Simulation summary

PBE gives ScNiB4 (scandium nickel boride) (space group Cmmm, no. 65) a formation energy per atom of -0.56 eV per atom. r²SCAN gives TiRu2Si2 (titanium ruthenium silicide) (space group I4/mmm, no. 139) a formation energy per atom of -0.59 eV per atom. r²SCAN predicts that Re2Ir2B5 (rhenium iridium boride) (space group P63/mmc, no. 194) has a formation energy per atom of -0.31 eV per atom. r²SCAN gives delafossite CuInO2 (space group R-3m) a formation energy per atom of -1.33 eV per atom. In experiments on Na3PO4 (tetragonal, P-421c), the formation enthalpy is -1916.9 kJ/mol (298 K). r²SCAN predicts that Na3PO4 (space group P-43n, no. 218) has a formation energy per atom of -2.33 eV per atom. LDA predicts that Ta2N3 (tantalum nitride) (space group P-4m2, no. 115) has a formation energy per atom of -1.45 eV per atom. r²SCAN predicts that TiNb4Sn2Si (titanium niobium tin silicide) (space group I4/mcm, no. 140) has a formation energy per atom of -0.45 eV per atom. PBE gives LiSrPt (space group P63/mmc) a formation energy per atom of -0.59 eV per atom. r²SCAN gives LuPdAs (lutetium palladium arsenide) (space group P-62m, no. 189) a formation energy per atom of -1.23 eV per atom. r²SCAN gives ErNiBi2 (space group P4/nmm) a formation energy per atom of -0.46 eV per atom. r2SCAN+rVV10 gives ZnNiSb2F16 (space group P-1, no. 2) a formation energy per atom of -2.29 eV per atom. r2SCAN+rVV10 gives CsCaP (cesium calcium phosphide) (space group R-3m, no. 166) a formation energy per atom of -0.88 eV per atom. In experiments on Ca(NH2)2 (I41/amd), the formation enthalpy is -383.2 kJ/mol (298.15 K). r2SCAN+rVV10 predicts that Ca(NH2)2 (space group I41/amd, no. 141) has a formation energy per atom of -0.71 eV per atom. r²SCAN predicts that Ti4NbTe4 (titanium niobium telluride) (space group I4/m, no. 87) has a formation energy per atom of -0.77 eV per atom. r²SCAN predicts that the Ba-Sr-Al compound BaSr3Al8 (space group P4mm, no. 99) has a formation energy per atom of -0.28 eV per atom. r²SCAN gives TiNb3S6 (titanium niobium sulfide) (space group P6322, no. 182) a formation energy per atom of -1.47 eV per atom. r2SCAN+rVV10 gives GdSBr (space group R-3m, no. 166) a formation energy per atom of -2.22 eV per atom. r²SCAN predicts that Cs10Cd2O7 (cesium cadmium oxide) (space group P-1, no. 2) has a formation energy per atom of -1.18 eV per atom. r²SCAN gives Ca3(CN2)S2 (space group P-3m1, no. 164) a formation energy per atom of -1.72 eV per atom. r²SCAN gives ScAl2N3 (space group Cmc21) a formation energy per atom of -1.70 eV per atom. r²SCAN predicts that K2PtAs2 (potassium platinum arsenide) (space group Cmcm, no. 63) has a formation energy per atom of -0.62 eV per atom. r2SCAN+rVV10 gives Cs2Rb3Sc5O10 (cesium rubidium scandium oxide) (space group C2/m, no. 12) a formation energy per atom of -2.96 eV per atom. r²SCAN gives PrRuGe (praseodymium ruthenium germanide) (space group P4/nmm, no. 129) a formation energy per atom of -0.71 eV per atom. PBE gives AlB2-type CaB2 a formation energy per atom of -0.14 eV per atom.